Simulation summary

Crystal; System; Functional; Remark; Common logarithm of the net per-site reaction rate in s⁻¹ at 150 °C, competition from other reactions ignored; Common logarithm of the net per-site reaction rate in s⁻¹ at 250 °C, competition from other reactions ignored; Common logarithm of the net per-site reaction rate in s⁻¹ at 350 °C, competition from other reactions ignored
dried amorphous SiO2, with strained, exposed Si and 1.4 free OH per nm²; "reaction [C6H5N]H* + Hf(NMe2)4 → [C6H5N]Hf(NMe2)3* + HNMe2 (Hf(NMe2)4 = tetrakis(dimethylamido)hafnium) at a full inhibitor layer of aniline (bound by aniline → C6H6N* + H*; 1.4 per nm²), 1.45 nm² cell, gas at 10 Pa"; transition-state theory on optB88-vdW//r2SCAN+rVV10; "not checked against measurements; a higher saddle may lie on the way; an unconfirmed saddle; one patch of a glass that a learned potential made; the slab has a lower form; with estimated vibrations"; -4.9; -1.5; -1.4